First-principles data

We ran r2SCAN+rVV10 on TaCr2C2 (R-3m) and found that its density of states within about 0.2 eV of the Fermi energy is 0.924 states/eV per atom. We ran LDA on Au1 Ni2 (P-3m1) (in the unit cell of Rh2Au) and found that its density of states within about 0.2 eV of the Fermi energy is 1.801 states/eV per atom, its mean Fermi velocity ⟨vF⟩ is 1.951 10⁵ m/s, its spin polarisation near the Fermi level is -76.76 % and its largest atomic spin magnetic moment is 0.692 μB. When Mn1 Ni4 Y1 (F-43m) is calculated with LDA, the density of states within about 0.2 eV of the Fermi energy is 0.865 states/eV per atom, the spin polarisation near the Fermi level is -45.63 % and the largest atomic spin magnetic moment is 3.648 μB. When CaCu2Ga (R-3m) (on the lattice of CaCu2Al) is calculated with PBEsol+D3(BJ), the density of states within about 0.2 eV of the Fermi energy is 0.415 states/eV per atom and the mean Fermi velocity ⟨vF⟩ is 7.384 10⁵ m/s. When YHg2Ga2 (I4/mmm) is calculated with MS-PBEl, the density of states within about 0.2 eV of the Fermi energy is 0.205 states/eV per atom. When Co4 Ir1 Zr1 (F-43m) (+1.5% [001] uniaxial strain) is calculated with PBEsol, the density of states within about 0.2 eV of the Fermi energy is 1.264 states/eV per atom, the spin polarisation near the Fermi level is -64.21 %, the largest atomic spin magnetic moment is 1.453 μB, the magnetocrystalline anisotropy per atom (positive favours an easy axis over an easy plane) is 0.104 meV atom⁻¹, the magnetocrystalline anisotropy energy per unit volume (positive values favor an easy axis) is 1.327 MJ/m³ and the orbital magnetic moment μL of the most magnetic species is 0.059 μB. When Ag4 Au3 Sr2 (Fmmm) is calculated with r2SCAN+SOC, the density of states within about 0.2 eV of the Fermi energy is 0.340 states/eV per atom. We ran HSE06 on Ag2 Ba3 Bi4 (C2/m) and found that its density of states within about 0.2 eV of the Fermi energy is 0.161 states/eV per atom. When Bi2 Pb7 (P-31m) (-2.4% (0001) biaxial strain) is calculated with r2SCAN+SOC (remark: doubtful: the k-mesh, or the interpolation on it, may be too coarse), the density of states within about 0.2 eV of the Fermi energy is 0.652 states/eV per atom, the energy relative to the unstrained structure is 5.088 meV atom⁻¹ and the average in-plane normal stress (+ tensile, − compressive) is -0.458 GPa. When CoAl7 (Fm-3m) is calculated with optB86b-vdW, the density of states within about 0.2 eV of the Fermi energy is 0.484 states/eV per atom. When Co2Ni3Al3 (P4/mmm) is calculated with PBEsol, the density of states within about 0.2 eV of the Fermi energy is 1.009 states/eV per atom. We ran LDA on Fe1 Mn1 Ni4 Pd2 (P4/mmm) (+1% (001) biaxial strain) and found that its density of states within about 0.2 eV of the Fermi energy is 0.761 states/eV per atom, its spin polarisation near the Fermi level is -35.40 % and its largest atomic spin magnetic moment is 3.326 μB.